With r²SCAN, we obtain for an O atom (bonded to 1 In, 1 Ga and 1 Zn; 3.79 Å from the defect) at an O vacancy holding one H (charge +1; as H on metal; the missing O was bonded to 2 Ga and 1 Zn; nearest metals Zn at 2.0 Å, Ga at 2.5 Å, Ga at 3.3 Å, In at 3.6 Å and In at 3.7 Å) in amorphous InGaZnO4 of low density (4.75 g/cm³) (remark: such values missed their lab check; a learned potential made the glass; includes a lasting rearrangement of the glass) a ¹⁷O NMR quadrupolar coupling parameter C_Q of 3.67 MHz and an EFG asymmetry parameter η of 0.53. With r2SCAN on HSE06 geometries, we obtain for N incorporated on the O sublattice in B4 ZnO (charge +1, spin 1, about C1 symmetry, nucleus: O with 4 Zn at 1.96 to 1.99 Å, 3.12 Å from the atom with the most spin) (remark: this charge is never the stable one) a ¹⁷O CQ of -0.59 MHz and a spin density integrated over the atom's Voronoi cell of 0.043 electrons. With r2SCAN+rVV10, we obtain for one H2 molecule in fluorinated silicate glass (SiOF) containing 7 at.% F (Si₃₆F₈O₆₈ cell) (at the transition state in the bottleneck of one simulation cell, within a ring of 12 Si and 12 O, centered 2.5 Å from the nearest atom of the unperturbed glass, shortest contact H···O 2.39 Å) (remark: the glass is a bond-switching model) a QTAIM charge of the molecule of 0.01 e, a bond length of the molecule of 0.743 Å, a greatest distance moved by any atom of the glass of 0.18 Å and a glass deformation energy E_def of 0.03 eV. With ωB97M-V//ωB97X-D3(BJ), we obtain for the gas-phase dissociation RuCpCl → RuCp + Cl (remark: not checked against measurements) a bond dissociation energy at 0 K of 4.85 eV.